First-principles data

Compound; Space group; Theory; Remark; Energy of mixing from TiS2 and HfS2 in the Fd-3m structure [meV/atom]
HfTi₃S₈; R3̄m; MACE-MPA-0 (machine-learned potential); doubtful: the cell and its end members may not have kept one structure; 3.185